First-principles data

PBE0 predicts that HfInAlMgO$_6$ (space group R3, no. 146) has a computed bandgap of 6.15 eV. HSE06 predicts that ordered Hf$_{0.2}$Ti$_{0.8}$N (space group I4/mmm, no. 139) (uniaxial strain ε = +0.75% along [110]) has a density of states within about 0.2 eV of the Fermi energy of 0.332 states/eV per atom, an elastic strain energy of 1.035 meV atom⁻¹ and an axial stress under uniaxial loading (tensile positive) of 3.939 GPa.